DFT results

Crystal  Symmetry  System  Functional  Ionisation energy [eV]
LiBSe2  P3m1  (11-20) surface, 3.5 Å film  PBE+D3(BJ)  5.66
Bi2Te2Se  R-3m  two-dimensional crystal, 1L nanosheet  PBE+D4  5.35
GaAlN2  Cm  (010) surface, 7.9 Å film  PBE0@PBE  6.98
ZnCdSe2  R3m  (11-20) slab, d_slab = 4.1 Å  PBEsol  5.78